Calculated properties

crystal  system  method  ionization potential [eV]
N-phase NaNbO3  (11-20) surface, d_slab = 10.8 Å  PBEsol  6.35